Simulation summary

r²SCAN gives Ca3ZnGe5O14 in P321 an average volume per atom of 12.3 Å³ per atom.